First-principles data

compound & space group & functional & result \\
\hline
cubic Fe$_4$LaY & F$\bar{4}$3m & r²SCAN & density 7.27 g/cm³; energy above competing phases 150 meV/atom; cohesive energy 4.32 eV/atom; states at Fermi level 0.80 per eV per atom \\
Bi4Te3Se3 & Pmn21 & r²SCAN+rVV10 & formation energy -0.31 eV per atom \\
tetragonal Al$_2$CaS$_4$ & I$\bar{4}$ & r²SCAN & density 2.27 g/cm³ \\
tetragonal AsMn$_2$ORb & I4mm & r²SCAN & formation energy -1.02 eV per atom \\
monoclinic Be$_4$MgSe$_4$Te & P2$_1$ & HSEsol & calculated band gap 3.83 eV \\
orthorhombic CoMnTi & Imma & GGA-PBE & net magnetic moment 0.00 μB per atom \\
monoclinic ClPaSe$_2$ & P2$_1$/m & HSE & calculated band gap 1.09 eV \\
Na2Zn(CO3)2 & R-3 & r²SCAN & formation energy -1.74 eV per atom \\